At the PBEsol on HSE06 geometries level, a substitutional S impurity complexed with a substitutional Mg impurity in cubic diamond (C) (charge +1, spin 1/2, about C3v symmetry, nucleus: C with 4 C at 1.50 to 1.60 Å and 1 Mg at 1.95 Å, 1.59 Å from the atom with the most spin, mean of 3 alike) shows a ¹³C Fermi contact term a of -2.18 MHz, an anisotropic ¹³C HFC A_aniso (A∥ = A_iso + 2A_aniso) of 2.81 MHz and a net unpaired spin inside the atomic Voronoi polyhedron of 0.019 electrons.